At the r2SCAN+rVV10 level, rhombohedral YHfO2N (R3m, rhombohedral) (gap: HSE06, wavelength: 589, thickness: 500) shows a calculated Kane energy of the transition across the least direct gap of 0.05 eV.

According to r2SCAN, of the electrons alone, at long wavelengths, monoclinic CsAuSe4 (C2/m, monoclinic) has a birefringence of 1.680 and a refractive index of 3.074.

According to PBE, hexagonal Y3Sc3ReTe2 (P-62m, hexagonal) has a spin polarisation of the current, negative for the minority spin of 0.0 % and a ratio of the highest to the lowest plasma frequency of 1.12.

At the r2SCAN level, rhombohedral ScTiMoN (R3m, rhombohedral) (remark: the magnetic order is undecided) shows a net magnetic moment of 0.11 μB/atom.